| crystal | symmetry | functional | calculated G₀W₀ quasiparticle gap (excitonic effects neglected) [eV] |
|---|---|---|---|
| Ca2Ni3O8 | C2/m | G₀W₀@r²SCAN, before the exciton | 2.00 |
| BaAl4Se7 | Pc | G₀W₀@r²SCAN, before the exciton | 4.29 |
| InAlO3 | P63/mmc | G₀W₀@r²SCAN, before the exciton | 4.83 |
| Zn2SeS | P-4m2 | G₀W₀@r²SCAN, before the exciton | 3.00 |
| ZrS3 | P21/m | G₀W₀@r²SCAN, before the exciton | 2.26 |
| elpasolite Rb2NaYF6 | Fm-3m | G₀W₀@r²SCAN, before the exciton | 11.16 |
| C6H7O2N3 | P212121 | G₀W₀@r²SCAN, before the exciton | 3.07 |
| KLiTiF6 | Pnma | G₀W₀@r²SCAN, before the exciton | 9.34 |
| AgMg2GaS4 | I-42m | G₀W₀@r²SCAN, before the exciton | 3.72 |
| Ba4Hf3O10 | I4/mmm | G₀W₀@r²SCAN, before the exciton | 5.76 |
| α-SnS | Pnma | G₀W₀@r²SCAN, before the exciton | 1.37 |
| SrZn2N2 | P-3m1 | G₀W₀@r²SCAN, before the exciton | 1.65 |